Calculated properties

formula  symmetry  method  result
Pt13Cu19  Fm-3m  r2SCAN meta-GGA  volumetric mass density 14.84 g/cm^3; decomposition energy (negative if stable) 34 meV/atom; atomization energy per atom 4.76 eV per atom; DOS(EF) 0.49 per eV per atom
SnSe3  P1  r2SCAN+rVV10  volumetric mass density 5.33 g/cm^3; decomposition energy (negative if stable) 17 meV/atom; atomization energy per atom 3.21 eV per atom
MgPdBi2  P-3m1  r2SCAN+rVV10  volumetric mass density 9.28 g/cm^3; decomposition energy (negative if stable) 83 meV/atom; atomization energy per atom 3.12 eV per atom; DOS(EF) 0.37 per eV per atom
BaHfAg4  Pmma  r2SCAN meta-GGA  volumetric mass density 8.40 g/cm^3; decomposition energy (negative if stable) 30 meV/atom; atomization energy per atom 3.47 eV per atom; DOS(EF) 0.44 per eV per atom
BiCu4O4  P1  r2SCAN+rVV10  volumetric mass density 7.27 g/cm^3; decomposition energy (negative if stable) 71 meV/atom; atomization energy per atom 4.14 eV per atom
Fe3O2F5  Cc  r2SCAN+U  volumetric mass density 4.35 g/cm^3; decomposition energy (negative if stable) 25 meV/atom
Y3GaO6  P2_1/m  r2SCAN meta-GGA  volumetric mass density 5.53 g/cm^3; atomization energy per atom 6.65 eV per atom
Y5C  I4/m  r2SCAN meta-GGA  volumetric mass density 4.36 g/cm^3; decomposition energy (negative if stable) 59 meV/atom; atomization energy per atom 4.85 eV per atom; DOS(EF) 0.83 per eV per atom
BaYGe2  Pmmn  r2SCAN meta-GGA  volumetric mass density 4.75 g/cm^3; decomposition energy (negative if stable) 212 meV/atom; atomization energy per atom 4.12 eV per atom; DOS(EF) 0.52 per eV per atom
ZrFeSn2  Cmmm  r2SCAN meta-GGA  volumetric mass density 8.00 g/cm^3; decomposition energy (negative if stable) 150 meV/atom; atomization energy per atom 4.40 eV per atom; DOS(EF) 0.58 per eV per atom
V3Tc3MnRu  R3m  r2SCAN+rVV10  volumetric mass density 9.30 g/cm^3; decomposition energy (negative if stable) 18 meV/atom; atomization energy per atom 5.96 eV per atom; DOS(EF) 0.58 per eV per atom
La6BiO12  R-3  r2SCAN meta-GGA  volumetric mass density 6.51 g/cm^3; decomposition energy (negative if stable) 36 meV/atom; atomization energy per atom 6.28 eV per atom; DOS(EF) 0.51 per eV per atom
barium manganese arsenide (BaMn2As2)  I4/mmm  r2SCAN+rVV10  volumetric mass density 5.75 g/cm^3; atomization energy per atom 4.05 eV per atom
PtAu2O5  P-1  r2SCAN meta-GGA  volumetric mass density 9.62 g/cm^3; decomposition energy (negative if stable) 123 meV/atom; atomization energy per atom 3.54 eV per atom; DOS(EF) 0.28 per eV per atom
Nb5CdGa3  P6_3/mcm  r2SCAN+rVV10  volumetric mass density 8.56 g/cm^3; decomposition energy (negative if stable) 165 meV/atom; atomization energy per atom 5.14 eV per atom; DOS(EF) 0.55 per eV per atom
LaOsSi  P4/nmm  r2SCAN+rVV10  volumetric mass density 9.23 g/cm^3; decomposition energy (negative if stable) -36 meV/atom; atomization energy per atom 6.57 eV per atom; DOS(EF) 0.72 per eV per atom